Computed values

An O atom (bonded to 2 In, 1 Ga and 1 Zn; 2.88 Å from the defect) at interstitial H (charge -1; as H on metal; nearest metals In at 1.8 Å, Ga at 2.6 Å, Zn at 2.7 Å, Zn at 2.7 Å and In at 2.7 Å) in amorphous indium gallium zinc oxide with an atomic ratio of In:Ga:Zn = 2:1:1 was studied in HSE06 on r²SCAN geometries (remark: such values missed their lab check; a learned potential made the glass; usually not the lowest form at this charge; includes a lasting rearrangement of the glass; the sign means little, as η is near 1), where its ¹⁷O quadrupole coupling constant (C_Q) equals -2.96 MHz.
An O atom (of a hydroxyl; neighbours Zn at 2.04 Å (which has 3 O), Ga at 2.06 Å (5 O), Ga at 2.20 Å (5 O); H at 0.977 Å; 0.98 Å from the defect) at interstitial H (charge -1; as a hydroxyl; nearest metals Ga at 2.2 Å, Zn at 2.4 Å, Ga at 2.4 Å, In at 2.9 Å and Ga at 3.0 Å) in InGaZnO4 with an amorphous structure was studied in r²SCAN (remark: such values missed their lab check; a learned potential made the glass; metals trap two of the electrons, and in HSE06 such forms are almost never as stable as charge +1; includes a lasting rearrangement of the glass), where its ¹⁷O quadrupole coupling constant (C_Q) equals -4.72 MHz and its η_Q equals 0.54.
Within LAK on r²SCAN geometries, an O atom (bonded to 2 In and 1 Zn; 1.69 Å from the defect) at interstitial H (charge +1; as a hydroxyl; nearest metals Zn at 2.4 Å, In at 2.5 Å, Zn at 2.6 Å, In at 2.7 Å and Ga at 3.0 Å) in amorphous indium gallium zinc oxide with an atomic ratio of In:Ga:Zn = 4:2:3 (remark: such values missed their lab check; a learned potential made the glass; the sign means little, as η is near 1) is found to have a ¹⁷O quadrupole coupling constant (C_Q) of -2.86 MHz.
Within HSE06 on r²SCAN geometries, an O atom (bonded to 4 In; 3.23 Å from the defect) at an O vacancy holding two H (charge 0; as two H on metals; the missing O was bonded to 4 In; nearest metals In at 2.0 Å, In at 2.1 Å, In at 2.9 Å, In at 3.2 Å and In at 3.6 Å) in In2O3 with an amorphous structure (remark: such values missed their lab check; a learned potential made the glass; the structure isn't a minimum in HSE06) is found to have a ¹⁷O quadrupole coupling constant (C_Q) of 2.41 MHz.